First-principles data

crystal & symmetry & case & functional & remark & result \\
\hline
gaseous MnCp(CO)(SMe2) & - & name: carbonyl(cyclopentadienyl)(dimethyl sulfide)manganese & PBE0-D3(BJ)//ωB97X-D3(BJ) & - & electronic energy of the quintet relative to the triplet 0.24 eV \\
Al$_{8}$SbAs$_{7}$ & F$\bar{4}$3m & Mg in an interstitial position, alloy with an ordered atomic arrangement & DD-RSH-CAM & a lower state may be missing; the guest may have taken a host atom's site; this method missed its lab check & transition level above valence band (+2/0) 1.40 eV; transition level below conduction band (+2/0) 0.38 eV \\
the reaction Ru(dmpd)2* → Ru(dmpd)* + dmpd* on Ru(0001) precovered with 0.6 dmpd per nm² & - & 1.59 nm² cell, dmpd: 2,4-dimethylpentadienyl & rev-vdW-DF2 & this method missed its lab check on clean surfaces' barriers; the path may rise further; only an estimate, as no saddle converged & activation barrier from the adsorbed reactant 1.16 eV \\
amorphous oxide with a metal composition of In:Ga:Zn = 3:2:1 & - & Ga atom (bonded to 5 O; 4.00 Å from the defect) at interstitial H (charge -1; as a hydroxyl; nearest metals Ga at 2.4 Å, In at 2.5 Å, In at 2.8 Å, In at 3.0 Å and In at 3.6 Å) & LAK on r2SCAN geometries & such values missed their lab check; a learned potential made the glass; it may ionize in a larger cell; metals trap two of the electrons, and in HSE06 such forms are almost never as stable as charge +1 & quadrupole coupling C_Q of ⁷¹Ga 23.4 MHz \\
the reaction Ti(C6H6)2* → Ti(C6H6)* + C6H6* on Si-terminated C49-TiSi2(021) (axes a < c < b) & - & - & RPBE//rev-vdW-DF2 & the path may rise further; only an estimate, as no saddle converged & energy of the transition state relative to the gas-phase reactant 0.43 eV \\
amorphous oxide of Ga and Zn in the atomic ratio 5:1 & - & O atom (bonded to 3 Ga and 1 Zn; to 2 Ga and 1 Zn without the defect; 2.89 Å from the defect) at interstitial H (charge -1; as a hydroxyl; nearest metals Zn at 2.2 Å, Ga at 2.6 Å, Ga at 2.7 Å, Ga at 2.8 Å and Ga at 2.9 Å) & DFT-r2SCAN & not checked against measurements; a learned potential made the glass; metals trap two of the electrons; includes a lasting rearrangement of the glass; without the cell's charged background, about 0.2 eV higher per unit of positive charge; with the core hole its sign may differ & initial-state O 1s binding-energy shift (relative to its element's mean in the defect-free film) 0.67 eV; initial-state O 1s binding-energy shift (relative to the same atom without the defect) 0.50 eV \\
diamond-cubic Ge & Fd$\bar{3}$m & substitutional Ag, at the measured lattice, charge -2, spin 1/2, about Cs symmetry, nucleus: Ge with 3 Ge at 2.41 to 2.45 Å and 1 Ag at 2.43 Å, 3.95 Å from the atom with the most spin, mean of 2 alike & PBEsol on HSE06 geometries & probably depends on the cell's size; sensitive to the k-mesh & net spin on the atom (in its Voronoi cell) 0.044 electrons \\
SiC & F$\bar{4}$3m & relaxed [100] tensile loading at a fixed hydrostatic pressure of 4 GPa, with the pressurized crystal as the stress and strain reference & DFT-r2SCAN & - & true tensile stress (at 1% tensile strain) 3.61 GPa; true tensile stress (at 2.5% tensile strain) 9.20 GPa; true tensile stress (at 5% tensile strain) 18.9 GPa; true tensile stress (at 7.5% tensile strain) 29.0 GPa; true tensile stress (at 10% tensile strain) 39.1 GPa; true tensile stress (at 12.5% tensile strain) 49.1 GPa \\
rearranged form of amorphous Si3N4 with NH2 and NH & - & one impact of a neutral 25 eV Ne atom, incident along the normal, aimed at a point 0.1 Å from the highest Si atom, on a line that passes 0.60 Å from H 0.7 Å above the top and 0.66 Å from N at the top, slab at 0 K & r2SCAN molecular dynamics & not checked against measurements; one trajectory, not a mean; a learned potential made the glass & kinetic energy of the reflected Ne 4.08 eV; share of its energy that the reflected Ne keeps 16.3 %; exit angle of the reflected Ne (from the normal) 64 degrees; scattering angle of the reflected Ne (from its incident direction) 116 degrees; kinetic energy of the H ejected from the front 0.91 eV; exit angle of the H ejected from the front (from the normal) 14 degrees \\
one Zr adatom at the A step of Al(111), the step with a square microfacet & - & - & r2SCAN+rVV10 & the adatom is metastable, as it's lower once it enters or rearranges the surface & energy at the step's foot relative to the terrace -1.258 eV \\
amorphous Ga2O3 & - & Ga atom (bonded to 4 O; 3.05 Å from the defect) at an O vacancy holding one H (charge -1; as H on metal; the missing O was bonded to 3 Ga; nearest metals Ga at 1.9 Å, Ga at 2.0 Å, Ga at 2.2 Å, Ga at 3.0 Å and Ga at 3.2 Å) & LAK on r2SCAN geometries & such values missed their lab check; a learned potential made the glass; metals trap two of the electrons & quadrupole coupling C_Q of ⁷¹Ga -19.8 MHz \\
an extra W atom in organosilicate glass (SiCOH) with one methyl group to three Si & - & mean over cells' lowest sites & DD-PBE0 on r2SCAN geometries & not checked against measurements; the glass is a bond-switching model; this method may prefer other sites & transition level above valence band (+2/+1) 4.20 eV; transition level above valence band (+1/0) 5.18 eV \\
Co(iPr-amd)2 adsorbed on Co/Si-terminated CoSi(100) precovered with 1.9 N(CH3)2 per nm² & - & 1.56 nm² cell, iPr-amd: N,N'-diisopropylacetamidinate & rev-vdW-DF2 & close to its periodic image, so may depend on the cell's size & shortest bond from adsorbate Co to surface Si 2.24 Å; shortest bond from adsorbate Co to surface Co 2.53 Å; shortest bond from adsorbate N to surface Si 1.88 Å; shortest bond from adsorbate N to surface Co 2.03 Å; longest C-C bond length within the adsorbate 1.54 Å; longest C-N bond length within the adsorbate 1.51 Å \\
the gas-phase protolysis IrF6 + PH3 → Ir(PH2)F5 + HF & - & - & PBE0-D3(BJ)//ωB97X-D3(BJ) & the same calculation in ωB97M-V missed its lab check on activation energies; strong spin-orbit coupling is left out & transition-state enthalpy at 298 K (relative to the separated reactants, quartet path, step 1 of 2) -29.0 kJ/mol \\
Mg,Mo-codoped polar orthorhombic HfO$_{2}$ (Pca2₁) with 6.25% Mg and 6.25% Mo on the cation sites & - & zero stress, one Hf$_{28}$Mg$_{2}$Mo$_{2}$O$_{64}$ special quasirandom structure (SQS) & DFT-r2SCAN & - & mean static permittivity (at fixed strain) 23.7; static permittivity along the long axis a (at fixed strain) 20.2; static permittivity along b (at fixed strain) 25.7; static permittivity along the polar axis c (at fixed strain) 25.3 \\
amorphous oxide of In and Ga in the atomic ratio 1:2 & - & O atom (bonded to 2 Ga; to 3 Ga without the defect; 2.77 Å from the defect) at an O vacancy with one H 3.4 Å away (charge +1; as H on metal; the missing O was bonded to 1 In and 3 Ga; the metals nearest to the vacant site are Ga at 1.8 Å, Ga at 2.0 Å, Ga at 2.2 Å, In at 2.7 Å and Ga at 3.3 Å) & DFT-r2SCAN & not checked against measurements; a learned potential made the glass; without the cell's charged background, about 0.2 eV higher per unit of positive charge; with the core hole its sign may differ & initial-state O 1s binding-energy shift (relative to its element's mean in the defect-free film) -0.47 eV; initial-state O 1s binding-energy shift (relative to the same atom without the defect) -0.35 eV \\
pre-reactive complex for the protonolysis reaction Zn(C$_{2}$H$_{5}$)(OH) + H$_{2}$O → Zn(OH)$_{2}$ + C$_{2}$H$_{6}$ in the gas phase & - & spin-zero state & PBE0-D3(BJ)//ωB97X-D3(BJ) & not checked against measurements & enthalpy at 298 K relative to the separated reactants -42.3 kJ/mol \\
gas-phase abstraction reaction of Cl atoms with Sn(CH$_{3}$)$_{4}$ to give Sn(CH$_{2}$)(CH$_{3}$)$_{3}$ and HCl & - & - & ωB97M-V//ωB97X-D3(BJ) & - & Eckart tunneling factor at the highest transition state (100 °C) 1; Eckart tunneling factor at the highest transition state (200 °C) 1; Eckart tunneling factor at the highest transition state (300 °C) 1; Eckart tunneling factor at the highest transition state (400 °C) 1 \\
bare p(2x2) Si(100) slab with buckled Si–Si dimers & - & band of the Hf-N stretch of N bonded to two C and Hf (mixed with the rock of CH3 bonded to C; 2 modes per cell) at the reacting site after the step Hf(NEtMe)4 → Hf(NEtMe)3* + NEtMe*, 1.2 nm² supercell & rev-vdW-DF2 & not checked against measurements; the product may have lower forms & infrared intensity (per cell, field normal to the surface) 5.0 km/mol \\
amorphous oxide with a metal composition of In:Ga:Zn = 1:2:1 & - & H atom (neighbours Zn at 1.64 Å (which has 3 O), Ga at 1.86 Å (4 O); nearest O at 2.41 and 2.54 Å) at interstitial H (charge -1; as H on metal; nearest metals Zn at 1.6 Å, Ga at 1.9 Å, Ga at 3.0 Å, Ga at 3.1 Å and Ga at 3.2 Å) & DFT-r2SCAN & such values missed their lab check, which had only other elements; a learned potential made the glass; usually not the lowest form at this charge & quadrupole coupling C_Q of ²H 0.061 MHz; field-gradient asymmetry η 0.32 \\
hexagonal La2O3 & P-3m1 & Sr on La's site next to a vacancy of O, charge 0, spin 1/2, on the O site with 6 La at a mean 2.73 Å, about Cs symmetry, nucleus: La with 7 O at 2.36 to 2.72 Å, 6.18 Å from the atom with the most spin & DD-PBE0 on HSE06 geometries & - & net spin on the atom (in its Voronoi cell) 0.001 electrons \\
monoclinic ZrO$_{2}$ & P2$_{1}$/c & complex formed by a Nb dopant on a Zr site and a Ge dopant on a Zr site, charge 0, spin 1/2, about C1 symmetry, nucleus: Zr with 7 O at 2.05 to 2.28 Å, 3.65 Å from the atom with the most spin & r2SCAN on HSE06 geometries & not checked against measurements; this charge is never the stable one & quadrupole coupling eQVzz/h of ⁹¹Zr -19.9 MHz \\
amorphous In-Zn oxide (In:Zn = 2:1) & - & Zn atom (neighbours O at 1.83, 1.84 and 1.93 Å; nearest metal Zn at 3.13 Å; 2.41 Å from the defect) at an O vacancy (charge +2; the missing O was bonded to 1 In and 3 Zn; nearest metals Zn at 1.9 Å, Zn at 2.3 Å, Zn at 2.4 Å, In at 2.5 Å and In at 3.3 Å) & HSE06 ΔSCF on r2SCAN geometries & not checked against measurements; a learned potential made the glass; without the cell's charged background, about 0.2 eV higher per unit of positive charge & core-level Zn 2p binding-energy shift (relative to its element's mean in the defect-free film) 0.58 eV \\
MgZn$_{3}$Se$_{4}$ & P$\bar{4}$3m & Ti in an interstitial position, alloy with an ordered atomic arrangement & DFT-HSE06 & a lower state may be missing; a charge may not be stable; a further charge may be stable; this method missed its lab check & highest stable charge 3 e \\
Ir(111)/Ru(0001) (coherent interface, interfacial solute: P) & - & minimum-energy interstitial site, Γ = 1/(0.77 nm²), surface cells 1:1, twist θ = 0°, strain ε(Ru) = 0.5% and 0.5% & DFT-r2SCAN & not checked against measurements; an idealized interface, with no sites tried inside the Ru & segregation energy from a substitutional site in bulk Ir (negative if bound) 1.43 eV \\
adsorbed Sb monomer at a type-B step (triangular microfacet) on Ti(0001) & - & - & transition-state theory on r2SCAN+rVV10 with PBEsol's prefactor & this method missed its lab check on barriers & rate per path of hopping along the step's foot (25 °C) 4.4e+07 s⁻¹; rate per path of hopping along the step's foot (100 °C) 3.9e+08 s⁻¹; rate per path of hopping along the step's foot (250 °C) 4.7e+09 s⁻¹; rate per path of hopping along the step's foot (400 °C) 1.9e+10 s⁻¹ \\
gas-phase ion-pair formation e⁻ + CoF(iPr-amd) → Co(iPr-amd)⁺ + F⁻ + e⁻ & - & iPr-amd: N,N'-diisopropylacetamidinato & PBE0-D3(BJ)//ωB97X-D3(BJ) & not checked against measurements & thermochemical threshold energy at 0 K 8.06 eV \\
θ-Al2O3 & C2/m & S migration by the interstitial mechanism, path: the lowest for long-range travel along one line, charge -2 & DFT-HSE06 & not checked against measurements & lowest principal value of the saddle's elastic dipole less the ground state's orientation average (positive if it expands the crystal) -15.6 eV; middle principal value of the saddle's elastic dipole less the ground state's orientation average (positive if it expands the crystal) -0.2 eV; highest principal value of the saddle's elastic dipole less the ground state's orientation average (positive if it expands the crystal) 16.5 eV \\
gallium at the Σ7 (321)[$\bar{1}$11] symmetric tilt grain boundary in body-centered cubic molybdenum & - & Mo substitutional site, 0.8 Å off the boundary plane, 1 solute/0.93 nm² & DFT-r2SCAN & this method missed its lab check & segregation energy from a substitutional site in bulk Mo (negative if bound) -0.33 eV \\
the product complex of the gas-phase ligand exchange Nb((CH3)3CN)(N(CH3)2)3 + SiH2I2 → Nb((CH3)3CN)(N(CH3)2)2I + SiH2IN(CH3)2 & - & singlet & ωB97X-D3(BJ) & - & Nb-N distance (bond that the reaction breaks) 2.34 Å; Nb-N Mayer bond order (bond that the reaction breaks) 0.39; Si-I distance (bond that the reaction breaks) 5.13 Å; Si-I Mayer bond order (bond that the reaction breaks) 0.00; Nb-I distance (bond that the reaction forms) 2.73 Å; Nb-I Mayer bond order (bond that the reaction forms) 0.99 \\
Al(CH$_{3}$)$_{2}$_ad on the NiAl(110) facet terminated by both Al and Ni and already bearing CH$_{3}$ at a surface density of 7.5 nm⁻² & - & 0.94 nm² surface supercell & RPBE//rev-vdW-DF2 & the same calculation in rev-vdW-DF2 missed its lab check on clean surfaces; the layer rearranges into a higher form than its reference, and a lower one may exist; an adsorbed state may be short-lived; the layer has a lower arrangement that the search missed & formation energy (against Al(s), CH4(g) and H2(g)) 2.11 eV; change in adsorption energy from the clean surface (positive if weaker) 1.29 eV \\
pristine GaAs (110) facet & - & N atom (in FN; bonded to F, and to As and Ga of the surface) of reacted NF3 (split into FN (on As and Ga) and 2 × F (on Ga)), adsorption density 0.74 nm⁻² & r2SCAN ΔSCF on r2SCAN+rVV10 geometries & not checked against measurements; other products may be lower; less sure, as electrons probably drifted into a level that the hole pulls down & core-level N 1s binding-energy shift (relative to N bonded to 3 F in gaseous NF3) -10.17 eV; final-state (screening) part of the N 1s shift (relative to N bonded to 3 F in gaseous NF3) -5.53 eV \\